DFT results

Compound  Case  Method  Remark  r_min(Sn–Mo), charge state q = +1 [Å]  off-center distance of the Sn dopant, charge state +1 [Å]
2H-MoSe2  Se-site Sn  hybrid DFT (HSE06)  this charge state isn't settled  2.94  0.61